DFT results

Calculations on cubic RuAl (ruthenium aluminide) in No. 221 (sheared along [001] on (110), cell otherwise free to relax) with r2SCAN (remark: run without spin, though a magnetic state lies lower at the highest stress) yield a Ru-Al bond length (most elongated bond of this type) under a shear strain of 0% of 2.582 angstrom, a Ru-Al bond length (most elongated bond of this type) under a shear strain of 1.4% of 2.599 angstrom, a Ru-Al bond length (most elongated bond of this type) under a shear strain of 3.5% of 2.628 angstrom, a Ru-Al bond length (most elongated bond of this type) under a shear strain of 7% of 2.680 angstrom, a Ru-Al bond length (most elongated bond of this type) under a shear strain of 10.5% of 2.737 angstrom and a Ru-Al bond length (most elongated bond of this type) under a shear strain of 14% of 2.799 angstrom.